Simulation summary

RhPt2SnBi2 (P-3m1), neutral Pt vacancy, Pt-rich by r²SCAN+rVV10 → defect formation energy 0.3 eV
Ba2Mg2Zn2B3As4N3 (No. 150), neutral vacancy on the As sublattice, As-rich by r2SCAN meta-GGA → defect formation energy 3.7 eV
CsInH4 (Pnma), neutral In vacancy, In-rich by r2SCAN meta-GGA → defect formation energy 1.2 eV
Hf3Zr2Nb3N8 (Cmme), neutral N vacancy, N-rich by r2SCAN meta-GGA → defect formation energy 0.8 eV
double perovskite La2MgZrO6, neutral vacancy on the O sublattice, O-rich by r2SCAN meta-GGA → defect formation energy 6.9 eV
pyrochlore erbium stannate, neutral vacancy on the O sublattice, O-rich by r2SCAN meta-GGA → defect formation energy 4.0 eV
Na16W7TeO32 (P-43m), neutral O vacancy, O-rich by r2SCAN meta-GGA → defect formation energy 1.5 eV
In6W2TeO18 (No. 150), neutral vacancy on the O sublattice, O-rich by r2SCAN meta-GGA → defect formation energy 3.1 eV
Rb3Bi7O9Te3 (No. 173), neutral vacancy on the Bi sublattice, Bi-rich by r2SCAN meta-GGA → defect formation energy 1.6 eV
K3Cu3W2S7 (P21), neutral Cu vacancy, Cu-rich by r2SCAN meta-GGA → defect formation energy 1.2 eV
Ba2CaOsO6 (No. 225), neutral vacancy on the O sublattice, O-rich by GGA-PBEsol → defect formation energy 3.9 eV
MgSiN (P-3m1), neutral N vacancy, N-rich by r2SCAN meta-GGA → defect formation energy 2.7 eV
Ti6Ni17Ge7 (No. 107), neutral vacancy on the Ni sublattice, Ni-rich by r2SCAN meta-GGA → defect formation energy 0.3 eV
PrPa2O6 (No. 164), neutral vacancy on the O sublattice, O-rich by r2SCAN meta-GGA → defect formation energy 6.1 eV
Bi2HgO2SeS (No. 25), neutral vacancy on the Bi sublattice, Bi-rich by r2SCAN meta-GGA → defect formation energy 2.9 eV
Co2AlGe (Fm-3m), neutral Co vacancy, Co-rich by r2SCAN meta-GGA → defect formation energy 0.6 eV
Ag6Si2O7 (silver pyrosilicate) (No. 12), neutral vacancy on the O sublattice, O-rich by r2SCAN meta-GGA → defect formation energy 2.6 eV
Sr3Ag2As3 (No. 63), neutral vacancy on the Ag sublattice, Ag-rich by r2SCAN meta-GGA → defect formation energy 1.0 eV
SrCa3Hf4O12 (No. 6), neutral vacancy on the O sublattice, O-rich by r2SCAN meta-GGA → defect formation energy 7.1 eV
LuCuThS4 (No. 91), neutral vacancy on the S sublattice, S-rich by r2SCAN meta-GGA → defect formation energy 3.9 eV
CaV3O6 (No. 137), neutral vacancy on the O sublattice, O-rich by r2SCAN meta-GGA → defect formation energy 4.9 eV
SrY2Ge4O12 (No. 125), neutral vacancy on the Sr sublattice, Sr-rich by r2SCAN meta-GGA → defect formation energy 12.3 eV
CuNb3O8 (No. 14), neutral vacancy on the O sublattice, O-rich by r2SCAN meta-GGA → defect formation energy 4.8 eV
CoAl2O4 (cobalt aluminate) (No. 91), neutral vacancy on the O sublattice, O-rich by r²SCAN+U+rVV10 → defect formation energy 6.3 eV
SrLaMgFeO6 (Cm), neutral O vacancy, O-rich by r²SCAN+rVV10 → defect formation energy 2.4 eV
LaPd3Se4 (Pm-3n), neutral Se vacancy, Se-rich by r2SCAN meta-GGA → defect formation energy 2.6 eV
LuY2CuO6 (No. 13), neutral vacancy on the O sublattice, O-rich by r2SCAN meta-GGA → defect formation energy 2.1 eV
MgTi3O6 (R3), neutral Ti vacancy, Ti-rich by r2SCAN meta-GGA → defect formation energy 2.2 eV
WCoIr2 (No. 63), neutral vacancy on the Co sublattice, Co-rich by r2SCAN meta-GGA → defect formation energy 2.1 eV
Y3Fe3Sc2O12 (No. 230), neutral vacancy on the O sublattice, O-rich by r²SCAN+U → defect formation energy 4.8 eV
Ba2Ag2Te3 (No. 166), neutral vacancy on the Ba sublattice, Ba-rich by r2SCAN meta-GGA → defect formation energy 5.5 eV
Li13ScHf5N12 (No. 157), neutral vacancy on the N sublattice, N-rich by r2SCAN meta-GGA → defect formation energy 4.2 eV